Calculated properties

Q: What does RPA+ on r2SCAN's orbitals give for Cl migration by the interstitial mechanism in ZnSe (zinc-blende, charge +1) (remark: this method missed its lab check)?
A: The migration barrier (in all three dimensions) is 0.65 eV.

Q: What does CCSD(T) embedded in RPA+ give for S migration by the interstitial mechanism in BAs (zinc-blende, charge 0) (remark: The region's orbitals weren't clearly set apart from the rest in both structures, so the two regions may not be alike; this method missed its lab check)?
A: The migration barrier (in all three dimensions) is 1.12 eV.

Task: estimate the RPA+ on r2SCAN's orbitals result for diffusion of interstitial Mg in zinc-blende InP (doubly positive).
Answer: migration barrier (in all three dimensions) 1.00 eV

Task: estimate the DFT (r2SCAN) result for diffusion of interstitial Ta in wurtzite GaN (P63mc) (doubly positive, unpaired electrons: 1).
Answer: migration barrier (within the (0 0 1) plane) 1.19 eV and upper bound on the migration barrier (in all three dimensions) 1.56 eV

Task: estimate the DFT (r2SCAN) result for diffusion of the Zn_Ti-V_Ti complex in hcp Ti (P63/mmc).
Answer: migration barrier (within the (0 0 1) plane) 0.85 eV, top of the highest hop in which the guest moves 0.85 eV, upper bound on the migration barrier (in all three dimensions) 1.07 eV, activation energy of diffusion 3.14 eV, vacancy formation energy 2.34 eV and solute-vacancy binding energy (positive if they attract) 0.06 eV

Q: What does CCSD(T) embedded in RPA+ give for diffusion of interstitial B in orthorhombic YF3 (triply positive) (remark: this method missed its lab check)?
A: The migration barrier (along [0 1 0]) is 1.31 eV.

Q: What does r2SCAN on a learned potential's paths give for La migration by the interstitial mechanism in G-La2Si2O7 (P21/c) (charge: 3, path: the easiest)?
A: The migration barrier is 2.00 eV.

Task: estimate the hybrid DFT (HSE06) result for N migration by the vacancy mechanism in SiO2 (P3221) (α-quartz, on O's site, paired with a vacancy of O, charge -1) (remark: At the highest saddle the closed shell isn't the lowest electronic state).
Answer: migration barrier (along [0 0 1]) 5.11 eV and top of the highest hop in which the guest moves 4.64 eV

Task: estimate the hybrid DFT (HSE06) result for diffusion of interstitial F in bulk 2H-MoS2 (P63/mmc) (singly negative) (remark: r2SCAN's barrier changed by -0.11 eV from the smaller supercell to the larger, so it may not be converged in the cell's size).
Answer: migration barrier (within the (0 0 1) plane) 1.09 eV

Task: estimate the r2SCAN+rVV10 on a learned potential's paths result for Sr migration by the vacancy mechanism in Sr3Al2As4 (C2/c) (charge: 2, path: the easiest).
Answer: migration barrier 0.95 eV

Q: What does hybrid DFT (HSE06) give for diffusion of interstitial As in wurtzite AlN (P63mc) (singly negative)?
A: The migration barrier (in all three dimensions) is 1.67 eV.

Task: estimate the CCSD(T) embedded in RPA+ result for diffusion of interstitial S in diamond-cubic Ge (net charge 0) (remark: The program warned of gap_may_close).
Answer: migration barrier (in all three dimensions) 1.52 eV

Q: What does RPA+ on HSE06's orbitals give for diffusion of interstitial Ta in monoclinic HfO2 (net charge +5) (remark: r2SCAN's value in the smaller cell, where this and the later corrections are taken, differs from the larger cell's by 0.25 eV; this method missed its lab check)?
A: The migration barrier (along [1 0 1]) is 2.55 eV.

Q: What does DFT (r2SCAN) give for diffusion of interstitial Br in hexagonal BN (P63/mmc) (singly negative)?
A: The migration barrier (within the (0 0 1) plane) is 0.17 eV.

Q: What does DFT (r2SCAN) give for V migration by the interstitial mechanism in Y3Al5O12 (Ia-3d) (garnet, charge +2, unpaired electrons: 3)?
A: The migration barrier (in all three dimensions) is 1.08 eV.

Q: What does HSE06 on a learned potential's paths give for Li migration by the interstitial mechanism in LiMnFeF6 (P321) (charge: 1, path: the easiest)?
A: The migration barrier is 0.19 eV.